Computed values

Within r²SCAN, ordered Mg0.5Cd0.5S in P-4m2, no. 115 is found to have a most intense Raman peak of 87 1/cm, a % of total integrated Raman intensity in the dominant peak of 80, a differential Raman cross section per unit volume of the strongest line of 230 ×10⁻⁹ per cm per sr, a total Raman scattering efficiency of 290 ×10⁻⁹ per cm per sr and an average electronic permittivity ε_el of 4.52.